Simulation summary

- Ni4Rh3, (001) slab, about 12 Å thick ({100} on the underlying cubic axes), with Co for the outermost Rh: HISS total magnetic moment per atom 1.37 μ_B/atom